DFT-PBEsol run on Bi2O3 in P31c, no. 159 finished: net spin moment = 0.00 μB per atom
DFT-HSE06 run on W2V2CaSrBa2O12 in R-3, no. 148 finished: net spin moment = 0.00 μB per atom
r²SCAN+rVV10 run on ZnNiAsBr in Pmmn, no. 59 finished: net spin moment = 0.00 μB per atom
DFT-r2SCAN run on Al2RuO6 in P-421m finished: net spin moment = 0.00 μB per atom
HSE06+D3 run on CrP2N5 in P-1, no. 2 finished: net spin moment = 0.00 μB per atom
r²SCAN+rVV10 run on Mg2BO4H in Ama2, no. 40 finished: net spin moment = 0.00 μB per atom
r²SCAN+rVV10 run on Sn3O2 in P2 finished: net spin moment = 0.00 μB per atom
r²SCAN+rVV10 run on Mg3YAsP2 in P63/mmc, no. 194 finished: net spin moment = 0.00 μB per atom
r²SCAN+rVV10 run on NbTeF2 in P-1, no. 2 finished: net spin moment = 0.00 μB per atom
r²SCAN+rVV10 run on WRuO6 in C2/m, no. 12 finished: net spin moment = 0.00 μB per atom
DFT-r2SCAN run on SrAuGaSe3 in P4cc finished: net spin moment = 0.00 μB per atom
DFT-r2SCAN run on Ca2CuCoN2 in Pmmm finished: net spin moment = 0.00 μB per atom
DFT-r2SCAN run on CsSb2Cl7 in Pnma, no. 62 finished: net spin moment = 0.00 μB per atom
r²SCAN+rVV10 run on SnSe3 in Pnma, no. 62 finished: net spin moment = 0.00 μB per atom
DFT-r2SCAN run on Ta3O4N in P321, no. 150 finished: net spin moment = 0.00 μB per atom
r²SCAN+rVV10 run on Sc2BiF3 in Amm2, no. 38 finished: net spin moment = 0.00 μB per atom